First-principles data

At the r²SCAN+rVV10 level, a sheet of GaS (gallium(II) sulfide) (space group R$\bar{3}$m) (1 layer) shows an ionization energy of 6.4 eV. Measurements on GaS (P63/mmc) find an ionisation energy of 6.5 eV.
According to LAK, a sheet of Sb$_{2}$Se$_{2}$Te (space group R3m) (2 layers) (remark: doubtful) has an ionization energy of 5.4 eV.